Crystal & Space group & Functional & Mean atomic volume [Å³ per atom] \\
\hline
Hg6Se4TeS & Cm & r2SCAN meta-GGA & 29.9 \\